hexagonal RuIrB₂ (space group P6̄m2), iridium-193 Mössbauer spectra
functional: r²SCAN
Ir quadrupole splitting: -2.48 mm/s
electric field gradient Vzz at Ir: -16.1 ×10²¹ V/m²
asymmetry parameter of the electric field gradient at Ir: 0.00

orthorhombic PdAuBi (space group Cmcm), gold-197 Mössbauer spectra
functional: r²SCAN
Au quadrupole splitting: -2.22 mm/s
electric field gradient Vzz at Au: -20.5 ×10²¹ V/m²
asymmetry parameter of the electric field gradient at Au: 0.37

Cu2AuSiS4 (space group I-42m), 197Au Mössbauer spectrum
functional: r²SCAN
Au quadrupole splitting: 1.08 mm/s
electric field gradient Vzz at Au: 10.2 ×10²¹ V/m²
asymmetry parameter of the electric field gradient at Au: 0.00

tetragonal ScIr₂Zn (space group P4/mmm), iridium-193 Mössbauer spectra
functional: r²SCAN
Ir quadrupole splitting: -2.38 mm/s
electric field gradient Vzz at Ir: -13.5 ×10²¹ V/m²
asymmetry parameter of the electric field gradient at Ir: 0.95

CrPd3Au2 (space group Cmmm), 197Au Mössbauer spectrum
functional: r²SCAN
Au quadrupole splitting: -0.72 mm/s
electric field gradient Vzz at Au: -6.70 ×10²¹ V/m²
asymmetry parameter of the electric field gradient at Au: 0.22

tetragonal Ca₂IrPt₃Ge₄ (space group P4̄m2), iridium-193 Mössbauer spectra
functional: r²SCAN
Ir quadrupole splitting: -0.26 mm/s
electric field gradient Vzz at Ir: -1.69 ×10²¹ V/m²
asymmetry parameter of the electric field gradient at Ir: 0.00

LaFeIrO6 (space group P312), 193Ir Mössbauer spectrum
functional: r²SCAN
Ir quadrupole splitting: -0.06 mm/s
electric field gradient Vzz at Ir: -0.39 ×10²¹ V/m²
asymmetry parameter of the electric field gradient at Ir: 0.00

orthorhombic ZrAuSb₂ (space group Amm2), gold-197 Mössbauer spectra
functional: r²SCAN
Au quadrupole splitting: -1.23 mm/s
electric field gradient Vzz at Au: -10.7 ×10²¹ V/m²
asymmetry parameter of the electric field gradient at Au: 0.72

rhombohedral Rh₃IrB₃ (space group R3̄), iridium-193 Mössbauer spectra
functional: r²SCAN
Ir quadrupole splitting: -0.12 mm/s
electric field gradient Vzz at Ir: -0.81 ×10²¹ V/m²
asymmetry parameter of the electric field gradient at Ir: 0.00

cubic Sr₂Ir₃O₉ (space group I23), iridium-193 Mössbauer spectra
functional: r²SCAN
Ir quadrupole splitting: -4.85 mm/s
electric field gradient Vzz at Ir: -28.4 ×10²¹ V/m²
asymmetry parameter of the electric field gradient at Ir: 0.82

tetragonal ScIr₄Zn₈ (space group I4/mmm), iridium-193 Mössbauer spectra
functional: r²SCAN
Ir quadrupole splitting: -4.24 mm/s
electric field gradient Vzz at Ir: -27.4 ×10²¹ V/m²
asymmetry parameter of the electric field gradient at Ir: 0.06

tetragonal BaIr₂GeP (space group I4mm), iridium-193 Mössbauer spectra
functional: r²SCAN
Ir quadrupole splitting: 1.88 mm/s
electric field gradient Vzz at Ir: 11.9 ×10²¹ V/m²
asymmetry parameter of the electric field gradient at Ir: 0.41

hexagonal Y₁₀IrAl₃ (space group P6₃/mmc), iridium-193 Mössbauer spectra
functional: r²SCAN
Ir quadrupole splitting: 6.16 mm/s
electric field gradient Vzz at Ir: 40.0 ×10²¹ V/m²
asymmetry parameter of the electric field gradient at Ir: 0.00

hexagonal Y₃IrPt₂Zn₃ (space group P6̄2m), iridium-193 Mössbauer spectra
functional: r²SCAN
Ir quadrupole splitting: 0.69 mm/s
electric field gradient Vzz at Ir: 4.48 ×10²¹ V/m²
asymmetry parameter of the electric field gradient at Ir: 0.00

orthorhombic Ca₂AuTe (space group Cmcm), gold-197 Mössbauer spectra
functional: r2SCAN+rVV10
Au quadrupole splitting: 1.45 mm/s
electric field gradient Vzz at Au: 12.3 ×10²¹ V/m²
asymmetry parameter of the electric field gradient at Au: 0.84

triclinic C₁₂H₁₆AuNS (space group P1̄), gold-197 Mössbauer spectra
functional: r2SCAN+rVV10
Au quadrupole splitting: -8.20 mm/s
electric field gradient Vzz at Au: -76.9 ×10²¹ V/m²
asymmetry parameter of the electric field gradient at Au: 0.19